Simulation summary

Crystal, System, Theory, Remark, Result
conversion of HCl and Ge(OH)4 to H2O and GeCl(OH)3 in an aqueous medium, "1 M undissociated species in pure water, implicit solvent only", ωB97M-V/C-PCM//B3LYP-D4, checked against only a few measurements, reaction Gibbs energy ΔrG at 25 °C -21.9 kJ mol⁻¹
reaction of H3PO4 with SiF2(OH)2 in aqueous solution to form H2O and SiF2(OH)(OP(O)(OH)2), "1 M undissociated species in pure water, implicit solvent only", r2SCAN-D4/SMD//B3LYP-D4, checked against only a few measurements, reaction Gibbs energy ΔrG at 25 °C 22.2 kJ mol⁻¹
the aqueous reaction HF + SiF3(SiH2OH) → SiHF3 + SiH2F(OH), "undissociated molecules at 1 mol/L in pure water, no explicit solvent", ωB97M-V/C-PCM//B3LYP-D4, checked against only a few measurements, reaction Gibbs energy ΔrG at 25 °C -164.3 kJ mol⁻¹
conversion of SiF3(NHSiH3) and H2O to SiH3(NH2) and SiF3(OH) in an aqueous medium, "1 M undissociated species in pure water, implicit solvent only", DLPNO-CCSD(T)/CBS//B3LYP-D4 plus ωB97M-V/SMD solvation, checked against only a few measurements, reaction Gibbs energy ΔrG at 25 °C -30.7 kJ mol⁻¹
the aqueous reaction H3PO4 + Ge(OH)3(OGeH3) → P(O)(OH)2(OGe(OH)3) + GeH3(OH), "undissociated molecules at 1 mol/L in pure water, no explicit solvent", LC-ωPBE-D3(BJ)/SMD//B3LYP-D4, checked against only a few measurements, reaction Gibbs energy ΔrG at 25 °C 4.8 kJ mol⁻¹
aqueous reaction H3PO4 + Al(OH)2(OAlF2(H2O))(H2O) → P(O)(OH)2(OAlF2(H2O)) + Al(OH)3(H2O), "1 M undissociated species in pure water, implicit solvent only", ωB97M-V/C-PCM//B3LYP-D4, checked against only a few measurements, reaction Gibbs energy ΔrG at 25 °C 7.9 kJ mol⁻¹
the aqueous reaction HF + Si(OH)(OSiH3)2(NHSiH3) → SiH3(OH) + SiF(OH)(OSiH3)(NHSiH3), "undissociated molecules at 1 mol/L in pure water, no explicit solvent", ωB97M-V/SMD//B3LYP-D4, checked against only a few measurements; the continuum hydrates HF too weakly, reaction Gibbs energy ΔrG at 25 °C -29.4 kJ mol⁻¹; reaction electronic energy -21.2 kJ mol⁻¹
solution-phase process Si(CH3)3(OSi(OH)3) + HCl → SiCl(CH3)3 + Si(OH)4 (solvent: water), "1 M undissociated species in pure water, implicit solvent only", LC-ωPBE-D3(BJ)/SMD//B3LYP-D4, checked against only a few measurements, reaction Gibbs energy ΔrG at 25 °C -7.9 kJ mol⁻¹
conversion of CH3C(O)OOH and GeHF(SiH3)2 to CH3COOH and GeHF(SiH3)(OSiH3) in an aqueous medium, "1 M undissociated species in pure water, implicit solvent only", PBE0-D3(BJ)/SMD//B3LYP-D4, checked against only a few measurements, reaction Gibbs energy ΔrG at 25 °C -423.8 kJ mol⁻¹
aqueous-phase reaction of Ga(OH)2(OGa(OH)2(H2O))(H2O) with H2O2 to give Ga(OH)2(OOH)(H2O) and Ga(OH)3(H2O), "1 M undissociated species in pure water, implicit solvent only", DLPNO-CCSD(T)/CBS//B3LYP-D4 plus ωB97M-V/SMD solvation, checked against only a few measurements, reaction Gibbs energy ΔrG at 25 °C 43.2 kJ mol⁻¹
the aqueous reaction HF + SiF3(SiH3) → SiF4 + SiH4, "undissociated molecules at 1 mol/L in pure water, no explicit solvent", LC-ωPBE-D3(BJ)/SMD//B3LYP-D4, checked against only a few measurements; the continuum hydrates HF too weakly, reaction Gibbs energy ΔrG at 25 °C -116.1 kJ mol⁻¹
conversion of HF and Ge(OH)2(OGeH3)2 to GeH3(OH) and GeF(OH)2(OGeH3) in an aqueous medium, "1 M undissociated species in pure water, implicit solvent only", LC-ωPBE-D3(BJ)/SMD//B3LYP-D4, checked against only a few measurements; the continuum hydrates HF too weakly, reaction Gibbs energy ΔrG at 25 °C -21.8 kJ mol⁻¹
the aqueous reaction HOOCCOOH + Zn(OH)(OSn(OH)3)(H2O)2 → Zn(OH)(OC(O)(C(O)(OH)))(H2O)2 + Sn(OH)4, "undissociated molecules at 1 mol/L in pure water, no explicit solvent", r2SCAN-D4/SMD//B3LYP-D4, checked against only a few measurements, reaction Gibbs energy ΔrG at 25 °C -68.8 kJ mol⁻¹
aqueous process yielding Si(OH)3(OC(O)(CH3)) + SiH3(OH) from CH3COOH + Si(OH)3(OSiH3), "1 M undissociated species in pure water, implicit solvent only", ωB97M-V/C-PCM//B3LYP-D4, checked against only a few measurements, reaction Gibbs energy ΔrG at 25 °C 28.7 kJ mol⁻¹
conversion of HF and SiH(OH)(GeH3)2 to SiF(OH)(GeH3)2 and H2 in an aqueous medium, "1 M undissociated species in pure water, implicit solvent only", LC-ωPBE-D3(BJ)/SMD//B3LYP-D4, checked against only a few measurements; the continuum hydrates HF too weakly, reaction Gibbs energy ΔrG at 25 °C -104.0 kJ mol⁻¹
the aqueous reaction H2O2 + GaCl2(PH2)(H2O) → H2O + GaCl2(OPH2)(H2O), "undissociated molecules at 1 mol/L in pure water, no explicit solvent", PBE0-D3(BJ)/SMD//B3LYP-D4, checked against only a few measurements, reaction Gibbs energy ΔrG at 25 °C -310.6 kJ mol⁻¹
conversion of HF and SiH2F(GeH3) to SiH2F2 and GeH4 in an aqueous medium, "1 M undissociated species in pure water, implicit solvent only", LC-ωPBE-D3(BJ)/SMD//B3LYP-D4, checked against only a few measurements; the continuum hydrates HF too weakly, reaction Gibbs energy ΔrG at 25 °C -120.7 kJ mol⁻¹
conversion of H2O2 and GeF3(SnH3) to H2O and GeF3(OSnH3) in an aqueous medium, "1 M undissociated species in pure water, implicit solvent only", ωB97M-V/SMD//B3LYP-D4, checked against only a few measurements, reaction Gibbs energy ΔrG at 25 °C -318.7 kJ mol⁻¹; reaction electronic energy -332.5 kJ mol⁻¹
the aqueous reaction H2O + Nb(O)(OH)2(ONb(O)(OH)2) → Nb(O)(OH)3 + Nb(O)(OH)3, "undissociated molecules at 1 mol/L in pure water, no explicit solvent", LC-ωPBE-D3(BJ)/SMD//B3LYP-D4, checked against only a few measurements, reaction Gibbs energy ΔrG at 25 °C 6.3 kJ mol⁻¹
NH3 + Hf(OH)3(OHf(OH)3) → Hf(OH)3(NH2) + Hf(OH)4 (in water), "1 M undissociated species in pure water, implicit solvent only", ωB97M-V/C-PCM//B3LYP-D4, checked against only a few measurements, reaction Gibbs energy ΔrG at 25 °C 99.2 kJ mol⁻¹
conversion of HCl and Si(OH)3(NHSiH3) to SiH3(NH2) and SiCl(OH)3 in an aqueous medium, "1 M undissociated species in pure water, implicit solvent only", ωB97M-V/C-PCM//B3LYP-D4, checked against only a few measurements, reaction Gibbs energy ΔrG at 25 °C -26.3 kJ mol⁻¹
the aqueous reaction H2O2 + SiH(SiH3)3 → SiH(OOH)(SiH3)2 + SiH4, "undissociated molecules at 1 mol/L in pure water, no explicit solvent", PBE0-D3(BJ)/SMD//B3LYP-D4, checked against only a few measurements, reaction Gibbs energy ΔrG at 25 °C -23.1 kJ mol⁻¹
the aqueous reaction SiF2(SiH3)2 + HOCl → HCl + SiF2(SiH3)(OSiH3), "undissociated molecules at 1 mol/L in pure water, no explicit solvent", r2SCAN-D4/SMD//B3LYP-D4, checked against only a few measurements, reaction Gibbs energy ΔrG at 25 °C -457.3 kJ mol⁻¹
conversion of HF and Si(OH)3(CH2NH2) to CH3(NH2) and SiF(OH)3 in an aqueous medium, "1 M undissociated species in pure water, implicit solvent only", ωB97M-V/C-PCM//B3LYP-D4, checked against only a few measurements, reaction Gibbs energy ΔrG at 25 °C -150.6 kJ mol⁻¹
conversion of HF and Ge(OH)(GeH3)3 to GeH4 and GeF(OH)(GeH3)2 in an aqueous medium, "1 M undissociated species in pure water, implicit solvent only", r2SCAN-D4/SMD//B3LYP-D4, checked against only a few measurements; the continuum hydrates HF too weakly, reaction Gibbs energy ΔrG at 25 °C -45.5 kJ mol⁻¹
conversion of CH3C(O)OOH and SiF(GeH3)3 to CH3COOH and SiF(GeH3)2(OGeH3) in an aqueous medium, "1 M undissociated species in pure water, implicit solvent only", DLPNO-CCSD(T)/CBS//B3LYP-D4 plus ωB97M-V/SMD solvation, checked against only a few measurements, reaction Gibbs energy ΔrG at 25 °C -455.2 kJ mol⁻¹
aqueous reaction H2O + Ga(OH)2(OGa(OH)2(H2O))(H2O) → Ga(OH)3(H2O) + Ga(OH)3(H2O), "1 M undissociated species in pure water, implicit solvent only", r2SCAN-D4/SMD//B3LYP-D4, checked against only a few measurements, reaction Gibbs energy ΔrG at 25 °C 43.5 kJ mol⁻¹
reaction of [BF(OH)3]⁻ with H2O in water to give [B(OH)4]⁻ and HF, "1 M undissociated species in pure water, implicit solvent only", ωB97M-V/C-PCM//B3LYP-D4, "ωB97M-V favors borates' fluorination far too much, to judge by measurements", reaction Gibbs energy ΔrG at 25 °C 60.0 kJ mol⁻¹
conversion of HBr and Ga(OH)2(AsH2)(H2O) to AsH3 and GaBr(OH)2(H2O) in an aqueous medium, "1 M undissociated species in pure water, implicit solvent only", ωB97M-V/SMD//B3LYP-D4, checked against only a few measurements, reaction Gibbs energy ΔrG at 25 °C -75.8 kJ mol⁻¹; reaction electronic energy -77.6 kJ mol⁻¹
the aqueous reaction H2O + H4O6Si4 (SMILES O1[SiH]2O[SiH]3O[SiH]1O[SiH](O2)O3) → H6O7Si4 (SMILES O[SiH]1O[SiH]2O[SiH](O)O[SiH](O1)O2), "undissociated molecules at 1 mol/L in pure water, no explicit solvent", PBE0-D3(BJ)/SMD//B3LYP-D4, checked against only a few measurements, reaction Gibbs energy ΔrG at 25 °C -56.9 kJ mol⁻¹
conversion of HF and SiH4 to SiH3F and H2 in an aqueous medium, "1 M undissociated species in pure water, implicit solvent only", ωB97M-V/SMD//B3LYP-D4, checked against only a few measurements; the continuum hydrates HF too weakly, reaction Gibbs energy ΔrG at 25 °C -87.5 kJ mol⁻¹; reaction electronic energy -84.5 kJ mol⁻¹
the aqueous reaction CH3C(O)OOH + Ge(OH)2(GeH3)2 → CH3COOH + Ge(OH)2(GeH3)(OGeH3), "undissociated molecules at 1 mol/L in pure water, no explicit solvent", PBE0-D3(BJ)/SMD//B3LYP-D4, checked against only a few measurements, reaction Gibbs energy ΔrG at 25 °C -363.2 kJ mol⁻¹